[DFT (r2SCAN)] IrSi4P4 (P1): avg. Bader vol. (Ir) = 21.1 Å³, avg. Bader vol. (Si) = 10.0 Å³, avg. Bader vol. (P) = 22.8 Å³
[DFT (r2SCAN)] HfNbZr₁₄ (Amm2): avg. Bader vol. (Hf) = 24.4 Å³, avg. Bader vol. (Zr) = 22.5 Å³, avg. Bader vol. (Nb) = 29.6 Å³